Simulation summary

According to r²SCAN+SOC, the hexagonal Hf₄AuSnN₂ (11-20) surface (P-6m2, no. 187) (6.5 Å film) has a DOS within ~0.2 eV of EF of 0.532 states/eV per atom.
According to vdW-DF-C09, the (10-11) surface of Ga2Al3 (R-3m) (10.0 Å film) (remark: doubtful: it includes the strain energy of another functional's geometry) has a γ_surf of 0.98 J/m².
According to HSE06, the monoclinic Sr₃Au₄Al₂ (010) surface (C2/m, no. 12) (9.1 Å film) has a DOS within ~0.2 eV of EF of 0.395 states/eV per atom.
According to PET-OMat-S (machine-learned potential), orthorhombic LaBi₂Sb₂ (Cmcm, no. 63) has a heat of formation of -0.44 eV atom⁻¹.
According to r²SCAN+D3(BJ)-ATM, triclinic PdSi₁₅O₃₂ (P1, no. 1) has a largest single-site spin moment (m_max) of 0.762 μ_B.
According to HSE03, monoclinic YScTa₂Ir₄P₄ (Pm, no. 6) has a calculated band gap of 0.89 eV.
According to MACE-MPA-0 (machine-learned potential), orthorhombic TiVNi₂Si₂Ge₂ (Fmmm, no. 69) (remark: doubtful: it relaxed to a cell whose proportions differ from the given one's by over 8%) has a Voigt–Reuss–Hill shear modulus of 47.58 GPa, a Hill-averaged Young's modulus of 129.8 GPa, a highest phonon frequency at q = 0 for the cell used in the calculation of 349.6 cm-1, an energy of mixing ΔE_mix (reference states: TiVNi₂Si₄ and TiVNi₂Ge₄, both in space group I4/mmm) of 27.05 meV atom⁻¹, a ν_VRH of 0.364 and a polycrystalline longitudinal elastic wave velocity vl of 5.788 km/s.
According to rMS-RPBEl, the tetragonal W₂IrRh (100) surface (I4/mmm, no. 139) (3.9 Å film) (remark: doubtful: it includes the strain energy of another functional's geometry) has a γ_surf of 3.24 J/m².
At the PBEsol level, neutral silver on the aluminum site (site 2 of 3) in monoclinic YAg₇Al₅ (C2, no. 5) (26-atom cell) shows a DOS within ~0.4 eV of EF of 0.325 states/eV per atom.
According to optB88-vdW, tetragonal Ti₂TaNbN₄ (I4/mmm, no. 139) has a DOS within ~0.4 eV of EF of 0.454 states/eV per atom.
According to HSE06, the (010) surface of ZnSe (Pmmn) (12.3 Å film) has a γ_surf of 0.19 J/m². Experiment gives ZnSe (F-43m) a surface energy of 0.6 J/m² ((110) face, fracture energy, fracture experiments).
At the BEEF-vdW level, the orthorhombic Ca₃PbH₂ (110) surface (Cmcm, no. 63) (13.9 Å film) (remark: doubtful: it includes the strain energy of another functional's geometry) shows a γ_surf of 0.82 J/m².
According to r2SCAN, a neutral lanthanum vacancy in cubic MgLa₃O (Pm-3m, no. 221) (40-atom cell) has a DOS within ~0.4 eV of EF of 0.851 states/eV per atom.
According to PBEsol, Fe3GaAl (R-3m) has a second-order elastic constant C44 of 18.01 GPa and a largest single-site spin moment (m_max) of 1.856 μ_B.
According to HSEsol, monoclinic In₄Se₃S₂ (C2/m, no. 12) has a DOS within ~0.4 eV of EF of 0.203 states/eV per atom.
According to HISS, Hf3PtSe8 (C2/m) has an electron effective mass m* of 0.44 m_0.